Crystal & Case & Method & Remark & Charge state of lowest formation energy for E$_F$ from E$_v$ to E$_c$ of monolayer MoS$_2$ [e] \\
\hline
substitutional S on the O site near the interface of amorphous SiO$_2$ on monolayer MoS$_2$ & a-SiO$_2$ side, 4.1 Å from interface 2, site with 2 Si nearest neighbors & TASK & one site in one model; shallow levels aren't counted & 0.00 \\